{"compound": "NiFeTeO6", "space_group": "P42nm", "method": "r2SCAN+U", "electron density of states mass [m_e]": 7.6, "effective density of conduction states at 300 K [per cm³]": 5.3e+20, "distance to the next conduction band of its spin [eV]": 0.00, "hole mass [m_e]": 1.9, "hole density of states mass [m_e]": 11, "effective density of valence states at 300 K [per cm³]": 8.9e+20}
{"compound": "MgTeO4", "space_group": "Pnc2", "method": "r2SCAN", "bulk over shear modulus": 1.58, "longitudinal sound speed [km/s]": 7.09, "transverse sound speed [km/s]": 4.16, "mean sound speed [km/s]": 4.61, "Debye temperature [K]": 618, "minimum lattice thermal conductivity [W/(m K)]": 1.7}